DFT results

h-BN, P on the B site (P$_\text{B}$) by DD-RSH-CAM -> (+/2+) double donor level above the valence band 2.00 eV, (+/2+) double donor level below the conduction band 4.73 eV, (0/+) donor level above the valence band 2.35 eV, (0/+) donor level below the conduction band 4.38 eV
cubic Y$_{2}$O$_{3}$, Cd on the Y site (Cd$_\text{Y}$), Wyckoff 8a site, 6-fold coordinated by O, mean neighbour distance 2.28 Å by HSE06 hybrid DFT (remark: a charge may not be stable; the carriers may be the host's own; the host's gap may be too narrow; not checked against measurements) -> (3-/-) transition level above the valence band 5.41 eV, (3-/-) transition level below the conduction band 0.25 eV
Aurivillius-phase SrBi2Ta2O9 in Cmc21, In on Sr's site by r²SCAN with HSE06 band edges + a polaron self-interaction correction (remark: a charge may not be stable; the host's gap is unsure; this method missed its lab check) -> (0/+) donor level above the valence band 3.20 eV, (0/+) donor level below the conduction band 0.56 eV, (-/0) acceptor level above the valence band 3.30 eV, (-/0) acceptor level below the conduction band 0.47 eV
4H-SiC, Ag on the Si site (Ag$_\text{Si}$), lattice site of multiplicity 2 and Wyckoff letter b, bonded to 4 C, bond lengths averaging 1.89 Å by DD-RSH-CAM (remark: less sure for a partly filled d or f shell; a charge may not be stable) -> (+/2+) double donor level above the valence band 0.03 eV, (+/2+) double donor level below the conduction band 3.31 eV
monoclinic HfO$_{2}$ in P2$_{1}$/c, O–Si complex (O$_\text{i}$–Si$_\text{Hf}$), global-minimum configuration found for each charge state by HSE06 hybrid DFT (remark: not checked against measurements) -> (0/+) donor level above the valence band 1.14 eV, dε(+1/0)/dP, referenced to the VBM 31 meV/GPa, pressure coefficient of the (+1/0) transition level relative to the conduction band, as depth below the CBM -31 meV/GPa
alpha-quartz SiO$_{2}$ in P3$_{2}$21, Zr on the Si site (Zr$_\text{Si}$), N↑ − N↓ equivalent to 0 μB at q = 0 and 1 μB at q = -1 by DD-r²SCAN (remark: the same atoms are lower as another defect) -> (-/0) acceptor level above the valence band 9.20 eV, (-/0) acceptor level below the conduction band 1.38 eV
Ti interstitial inside the layer of free-standing monolayer 2H-WS$_{2}$ by r²SCAN+rVV10 (remark: the same atoms are lower as another defect; such values missed their lab check) -> (0/+) donor level above the valence band 0.23 eV, (0/+) donor level below the conduction band 1.74 eV, (+1/0) transition level referenced to vacuum -5.72 eV, (-/0) acceptor level above the valence band 1.52 eV, (-/0) acceptor level below the conduction band 0.45 eV, (0/-1) transition level referenced to vacuum -4.43 eV
Se on Sn's site in free-standing monolayer SnSe (puckered) by HSE06 hybrid DFT (remark: depends on the cell's size; the same atoms are lower as another defect; one charge is never the lowest in HSE06 (negative U); such values missed their lab check) -> (-/0) acceptor level above the valence band 0.62 eV, (-/0) acceptor level below the conduction band 0.98 eV, (0/-1) transition level referenced to vacuum -4.15 eV
B-Ta$_{2}$O$_{5}$, Ru on the Ta site (Ru$_\text{Ta}$) by r²SCAN with HSE06 band edges (remark: less sure for a partly filled d or f shell; the host's gap is unsure) -> (0/+) donor level above the valence band 1.35 eV, (0/+) donor level below the conduction band 3.39 eV, (-/0) acceptor level above the valence band 2.60 eV, (-/0) acceptor level below the conduction band 2.14 eV, (2-/-) double acceptor level above the valence band 3.18 eV, (2-/-) double acceptor level below the conduction band 1.56 eV
an adatom of O on free-standing monolayer PdSe2 (pentagonal) by dielectric-dependent range-separated hybrid r²SCAN (remark: depends on the cell's size; such values missed their lab check) -> (0/+) donor level above the valence band -0.11 eV, (0/+) donor level below the conduction band 2.91 eV, (+1/0) transition level referenced to vacuum -6.41 eV
ordered Ga$_{0.125}$Al$_{0.875}$N in Cm, As on the N site (As$_\text{N}$), ordered alloy, substitution at a 2a site surrounded by 3 aluminum and 1 gallium atoms, on average 1.91 Å away by r²SCAN with HSE06 band edges (remark: a charge may not be stable; an unsure finite-size correction; may be too deep; the host's gap may be too narrow) -> (2+/6+) transition level above the valence band 0.16 eV, (2+/6+) transition level below the conduction band 5.07 eV
baddeleyite (ZrO$_{2}$), Si on the Zr site (Si$_\text{Zr}$), total magnetization (μB): 1 for q = +1, 0 for q = 0, metastable minimum for q = 0 by r2SCAN meta-GGA (remark: it has rearranged away from the named sites; this method missed its lab check) -> (0/+) donor level above the valence band 0.36 eV, (0/+) donor level below the conduction band 3.80 eV
ferroelectric LiTaO3 in R3c, Ge on Li's site by HSE06 hybrid DFT (remark: the host's gap is unsure) -> (+/3+) transition level above the valence band 4.02 eV, (+/3+) transition level below the conduction band 1.47 eV
c-Si, O–C complex (O$_\text{i}$–C$_\text{i}$), N↑ − N↓ equivalent to 1 μB at q = +1 and 0 μB at q = 0 by DD-r²SCAN -> (0/+) donor level above the valence band 0.38 eV, (0/+) donor level below the conduction band 0.77 eV
YAG (Y$_{3}$Al$_{5}$O$_{12}$) in Ia$\bar{3}$d, interstitial As (As$_\text{i}$) by G₀W₀@r²SCAN + r²SCAN relaxation energies (remark: a lower state may be missing; an unsure finite-size correction; the host's gap may be too narrow; not converged with the cell's size; not checked against measurements) -> (3+/5+) transition level above the valence band 1.84 eV, (+/3+) transition level above the valence band 4.11 eV
substitutional sulfur on the molybdenum sublattice of an unsupported 2H-MoS$_{2}$ monolayer at 4% tensile biaxial strain by dielectric-dependent range-separated hybrid r²SCAN (remark: such values missed their lab check) -> (-/0) acceptor level above the valence band 1.44 eV, (-/0) acceptor level below the conduction band 0.32 eV, (0/-1) transition level referenced to vacuum -4.92 eV
β-Ga$_{2}$O$_{3}$, interstitial W (W$_\text{i}$) by DD-RSH-CAM (remark: a lower state may be missing; spin-orbit coupling matters here, and is left out; less sure for a partly filled d or f shell; the host's gap may be too wide; this method missed its lab check) -> (4+/5+) transition level above the valence band 3.10 eV, (4+/5+) transition level below the conduction band 2.65 eV
ordered Hf$_{0.5}$Zr$_{0.5}$O$_{2}$ in Pc, Co on the Hf site (Co$_\text{Hf}$), atomically ordered alloy, global-minimum geometry for each charge state q by r2SCAN meta-GGA (remark: not checked against measurements) -> (3-/2-) triple acceptor level above the valence band 4.24 eV, dε(-2/-3)/dP, referenced to the VBM 21 meV/GPa, pressure coefficient of the (-2/-3) transition level relative to the conduction band, as depth below the CBM -8 meV/GPa
α-quartz GeO$_{2}$, Hf on the Ge site (Hf$_\text{Ge}$), global-minimum configuration found for each charge state by HSE06 hybrid DFT (remark: not checked against measurements) -> (0/+) donor level above the valence band 0.17 eV, dε(+1/0)/dP, referenced to the VBM 31 meV/GPa, pressure coefficient of the (+1/0) transition level relative to the conduction band, as depth below the CBM 25 meV/GPa
an extra Sb atom in organosilicate glass (SiCOH) with one methyl group to each Si, mean over cells' lowest sites by DD-PBE0 on r²SCAN geometries (remark: not checked against measurements; the glass is a bond-switching model) -> (+/2+) double donor level above the valence band 2.29 eV, (0/+) donor level above the valence band 4.30 eV, (-/0) acceptor level above the valence band 6.76 eV
wurtzite AlN in P63mc, Ni on Al's site, in its lowest form at each charge by r2SCAN meta-GGA (remark: not checked against measurements) -> (-/0) acceptor level above the valence band 2.03 eV, dε(0/-1)/dP, referenced to the VBM 12 meV/GPa, pressure coefficient of the (0/-1) transition level relative to the conduction band, as depth below the CBM 30 meV/GPa
HfSiO4 in I41/amd, interstitial Mo by G₀W₀@r²SCAN + r²SCAN relaxation energies (remark: a lower state may be missing; less sure for a partly filled d or f shell; an unsure finite-size correction; the host's gap may be too narrow; not converged with the cell's size; not checked against measurements) -> (5+/6+) transition level above the valence band 0.97 eV
free-standing InSe monolayer with Si at the Se site by dielectric-dependent range-separated hybrid r²SCAN (remark: such values missed their lab check) -> (2-/-) double acceptor level above the valence band 3.20 eV, (2-/-) double acceptor level below the conduction band -0.02 eV, (-1/-2) transition level referenced to vacuum -3.75 eV
substitutional In on the W site in freestanding 2H-WSe$_{2}$ monolayer by r²SCAN+rVV10 + SOC (remark: such values missed their lab check) -> (0/+) donor level above the valence band -0.21 eV, (0/+) donor level below the conduction band 1.63 eV, (+1/0) transition level referenced to vacuum -5.30 eV, (-/0) acceptor level above the valence band 0.78 eV, (-/0) acceptor level below the conduction band 0.64 eV, (0/-1) transition level referenced to vacuum -4.31 eV
rutile SnO2 in P42/mnm, Sc on Sn's site by HSE06 hybrid DFT (remark: less sure for a partly filled d or f shell; a lower state may be missing; a charge may not be stable; the host's gap may be too narrow; not checked against measurements) -> (-/0) acceptor level above the valence band 0.57 eV, (-/0) acceptor level below the conduction band 2.30 eV
trigonal Te in P3121, interstitial Mg by HSE06 hybrid DFT (remark: an unsure finite-size correction; a lower state may be missing; spin-orbit coupling matters here, and is left out; this method missed its lab check) -> (0/2+) transition level above the valence band 0.56 eV, (0/2+) transition level below the conduction band 0.16 eV
cubic In$_{2}$O$_{3}$, N on the O site (N$_\text{O}$), global-minimum configuration found for each charge state by HSE06 hybrid DFT (remark: not checked against measurements) -> (-/0) acceptor level above the valence band 1.93 eV, dε(0/-1)/dP, referenced to the VBM 6 meV/GPa, pressure coefficient of the (0/-1) transition level relative to the conduction band, as depth below the CBM 32 meV/GPa
beta-Si3N4 in P63/m, interstitial Au, net spin 1 μB at charge 0 and 0 μB at charge -1 by HISS (remark: this method missed its lab check) -> (-/0) acceptor level above the valence band 4.17 eV, (-/0) acceptor level below the conduction band 2.46 eV
MgO in Fm-3m, P on O's site, in its lowest form at each charge by r2SCAN meta-GGA (remark: not checked against measurements) -> (-/0) acceptor level above the valence band 2.49 eV, dε(0/-1)/dP, referenced to the VBM 24 meV/GPa, pressure coefficient of the (0/-1) transition level relative to the conduction band, as depth below the CBM 37 meV/GPa
wurtzite GaN in P6$_{3}$mc, interstitial W (W$_\text{i}$), total magnetization (μB): 2 for q = +2, 1 for q = +1, metastable minimum for q = +1 by HSE06 hybrid DFT -> (+/2+) double donor level above the valence band 2.83 eV, (+/2+) double donor level below the conduction band 0.38 eV
ordered In$_{0.125}$Al$_{0.875}$N in Cm, Ni on the Al site (Ni$_\text{Al}$), chemically ordered alloy, 2a site, 4 N neighbors, mean bond length 1.91 Å by r²SCAN with HSE06 band edges (remark: less sure for a partly filled d or f shell; a charge may not be stable; the host's gap may be too narrow; this method missed its lab check) -> (2-/-) double acceptor level above the valence band 4.36 eV, (2-/-) double acceptor level below the conduction band 0.17 eV
tetragonal BaTiO3 in P4mm, Co on Ti's site by DD-RSH-CAM (remark: the perfect host is probably unstable at 0 K; less sure for a partly filled d or f shell; a charge may not be stable; this method missed its lab check) -> (+/2+) double donor level above the valence band 0.89 eV, (+/2+) double donor level below the conduction band 3.46 eV